transition-state theory on RPBE with PBEsol's prefactor predicts that a single Nb adatom at a close-packed step of Ta(110) (remark: the same calculation in r2SCAN+rVV10 missed its lab check on barriers) has a jump rate per path parallel to the step at its foot, 25 °C of 37000 s⁻¹, a jump rate per path parallel to the step at its foot, 100 °C of 1.4e+06 s⁻¹, a jump rate per path parallel to the step at its foot, 250 °C of 8.5e+07 s⁻¹ and a jump rate per path parallel to the step at its foot, 400 °C of 8.4e+08 s⁻¹.

transition-state theory on RPBE with PBEsol's prefactor gives a lone Nb adatom at a square-microfaceted A step on Pt(111) (remark: the same calculation in r2SCAN+rVV10 missed its lab check on barriers; the adatom is metastable, as it's lower once it enters or rearranges the surface) a jump rate per path parallel to the step at its foot, 25 °C of 0.0017 s⁻¹, a jump rate per path parallel to the step at its foot, 100 °C of 2.2 s⁻¹, a jump rate per path parallel to the step at its foot, 250 °C of 7400 s⁻¹ and a jump rate per path parallel to the step at its foot, 400 °C of 680000 s⁻¹.

transition-state theory on RPBE with r²SCAN+rVV10's prefactor gives a single Ru adatom at a B step (with a triangular microfacet) of Re(0001) (remark: the same calculation in r2SCAN+rVV10 missed its lab check on barriers) a jump rate per path parallel to the step at its foot, 25 °C of 9500 s⁻¹, a jump rate per path parallel to the step at its foot, 100 °C of 430000 s⁻¹, a jump rate per path parallel to the step at its foot, 250 °C of 3.2e+07 s⁻¹ and a jump rate per path parallel to the step at its foot, 400 °C of 3.6e+08 s⁻¹.

transition-state theory on r²SCAN+rVV10 gives a lone In adatom on stepped Ir(111) at the B step (triangular microfacet) (remark: this method missed its lab check on barriers; the program warned about an electronic state) a jump rate per path parallel to the step at its foot, 25 °C of 9.1e+06 s⁻¹, a jump rate per path parallel to the step at its foot, 100 °C of 1e+08 s⁻¹, a jump rate per path parallel to the step at its foot, 250 °C of 1.7e+09 s⁻¹ and a jump rate per path parallel to the step at its foot, 400 °C of 7.8e+09 s⁻¹.

transition-state theory on RPBE with PBEsol's prefactor gives a lone Pt adatom on stepped Rh(111) at the B step (triangular microfacet) (remark: the same calculation in r2SCAN+rVV10 missed its lab check on barriers) a jump rate per path parallel to the step at its foot, 25 °C of 1.7 s⁻¹, a jump rate per path parallel to the step at its foot, 100 °C of 430 s⁻¹, a jump rate per path parallel to the step at its foot, 250 °C of 240000 s⁻¹ and a jump rate per path parallel to the step at its foot, 400 °C of 7.8e+06 s⁻¹.

transition-state theory on PBEsol predicts that a single Pd adatom at a close-packed step of Pd(100) (remark: the same calculation in r2SCAN+rVV10 missed its lab check on barriers) has a jump rate per path parallel to the step at its foot, 25 °C of 6900 s⁻¹, a jump rate per path parallel to the step at its foot, 100 °C of 390000 s⁻¹, a jump rate per path parallel to the step at its foot, 250 °C of 3.8e+07 s⁻¹ and a jump rate per path parallel to the step at its foot, 400 °C of 4.9e+08 s⁻¹.

transition-state theory on PBEsol with r²SCAN+rVV10's prefactor gives an Mg monomer at a B step, the kind with triangular microfacets, on Mg(0001) (remark: the same calculation in r2SCAN+rVV10 missed its lab check on barriers) a jump rate per path parallel to the step at its foot, 25 °C of 8.9e+09 s⁻¹, a jump rate per path parallel to the step at its foot, 100 °C of 2.8e+10 s⁻¹ and a jump rate per path parallel to the step at its foot, 250 °C of 1e+11 s⁻¹.

transition-state theory on PBEsol gives a single Pt adatom at a close-packed step on vicinal Nb(110) (remark: the same calculation in r2SCAN+rVV10 missed its lab check on barriers) a jump rate per path parallel to the step at its foot, 25 °C of 660 s⁻¹, a jump rate per path parallel to the step at its foot, 100 °C of 51000 s⁻¹, a jump rate per path parallel to the step at its foot, 250 °C of 7.3e+06 s⁻¹ and a jump rate per path parallel to the step at its foot, 400 °C of 1.1e+08 s⁻¹.

transition-state theory on PBEsol predicts that a single Ru adatom at an A step (with a square microfacet), with Mn in every third site of its edge, of Ru(0001) (remark: the same calculation in r2SCAN+rVV10 missed its lab check on barriers; the added element's arrangement is assumed) has a jump rate per path parallel to the step at its foot, 25 °C of 6.5e-12 s⁻¹, a jump rate per path parallel to the step at its foot, 100 °C of 4.1e-07 s⁻¹, a jump rate per path parallel to the step at its foot, 250 °C of 0.12 s⁻¹ and a jump rate per path parallel to the step at its foot, 400 °C of 130 s⁻¹.

transition-state theory on PBEsol with r²SCAN+rVV10's prefactor gives a single In adatom at a B step (with a triangular microfacet) of Zn(0001) (remark: the same calculation in r2SCAN+rVV10 missed its lab check on barriers; only a scale, as the barrier is under 3 kT) a jump rate per path parallel to the step at its foot, 25 °C of 6.2e+10 s⁻¹, a jump rate per path parallel to the step at its foot, 100 °C of 1.1e+11 s⁻¹, a jump rate per path parallel to the step at its foot, 250 °C of 2e+11 s⁻¹ and a jump rate per path parallel to the step at its foot, 400 °C of 2.8e+11 s⁻¹.

transition-state theory on PBEsol with r²SCAN+rVV10's prefactor gives a lone Mn adatom at a square-microfaceted A step on Au(111) (remark: the same calculation in r2SCAN+rVV10 missed its lab check on barriers) a jump rate per path parallel to the step at its foot, 25 °C of 900 s⁻¹, a jump rate per path parallel to the step at its foot, 100 °C of 79000 s⁻¹, a jump rate per path parallel to the step at its foot, 250 °C of 1.3e+07 s⁻¹ and a jump rate per path parallel to the step at its foot, 400 °C of 2.2e+08 s⁻¹.